DFT results

Compound & Case & Theory & Remark & Electronic reaction energy [eV] & Reaction free energy with each gas at 1 bar (200 °C) [eV] & Reaction free energy with each gas at 1 bar (300 °C) [eV] & Reaction free energy with each gas at 1 bar (400 °C) [eV] \\
\hline
reaction 15 Ni2Si(s) + Ni(iPr-amd)2(g) → Ni31Si12(s) + Si3N4(s) + 15/2 C(s) + 17/2 CH4(g) & iPr-amd: N,N'-diisopropylacetamidinate & r2SCAN+rVV10//rev-vdW-DF2 & this method missed its lab check, putting depositions too far uphill & -9.67 & -14.78 & -15.68 & -16.55 \\
reaction 3/4 Ni2Si(s) + SiH3Cl(g) → 3/2 NiSi(s) + 1/4 SiCl4(g) + 3/2 H2(g) & - & r2SCAN+rVV10//rev-vdW-DF2 & not checked against measurements & -0.42 & -0.73 & -0.79 & -0.85 \\
reaction ScCp3(g) + 63/5 Al(CH3)2Cl(g) → Al3Sc(s) + 33/10 AlCp(g) + 63/10 Al(CH3)Cl2(g) + 3/2 H2(g) + 87/5 CH3(g) & - & RPBE//rev-vdW-DF2 & this method missed its lab check, putting depositions too far uphill & 34.16 & 23.28 & 21.41 & 19.56 \\
reaction Ru(Me-amd)2(CO)2(g) + 2 [Al(CH3)2Cl]2(g) → RuAl2(s) + 2 Al(CH3)Cl2(g) + 2 CH3CHNCH3(g) + CH2NH(g) + HCN(g) + 2 CO(g) + 6 CH3(g) & Me-amd: N,N'-dimethylacetamidinate & RPBE//rev-vdW-DF2 & this method missed its lab check, putting depositions too far uphill & 13.66 & 4.79 & 3.17 & 1.58 \\
reaction CoCp(CO)2(g) + 4 SiH3Cl(g) → CoSi2(s) + 2 SiCl2(g) + 5/2 C2H2(g) + 2 CO(g) + 6 H2(g) & - & RPBE//rev-vdW-DF2 & this method missed its lab check, putting depositions too far uphill & 7.63 & 2.24 & 1.25 & 0.25 \\
the reaction 17/4 NbSi2(s) + Nb(N(CH3)2)5(g) → 5/4 Si3N4(s) + 21/4 NbC(s) + 19/4 SiC(s) + 15 H2(g) & - & RPBE//rev-vdW-DF2 & this method missed its lab check, putting depositions too far uphill & -3.12 & -13.63 & -15.13 & -16.67 \\
deposition of TaSi2(s) from TaI5(g) and 13/4 SiH3CH3(g), releasing 5/4 SiI4(g), 13/4 H2(g) and 13/4 CH4(g) & - & rev-vdW-DF2 & this method missed its lab check, putting depositions too far uphill & -2.55 & -4.08 & -4.40 & -4.72 \\
reaction RuCp2(g) + 2.024 Al(CH3)3(g) → RuAl(s) + 1.024 Al(CH3)2Cp(g) + 4/3 CpH(g) + 47/21 CH4(g) & - & rev-vdW-DF2 & this method missed its lab check, putting depositions too far uphill & -2.08 & -2.75 & -2.89 & -3.02 \\